First-principles data

formula, functional, result
cubic Li2Te(111)/cubic AlP(110) stack, r2SCAN+rVV10, work of separation 0.473 J/m2; shortest interatomic distance across the interface 2.38 Å; interface dipole (ID) -1.63 eV
cubic GaAs(110)/rhombohedral BaTiO3(11-20) junction, r2SCAN+rVV10 with HSE06 band edges, VBM of GaAs relative to BaTiO3 3.55 eV; CBM of GaAs relative to BaTiO3 1.19 eV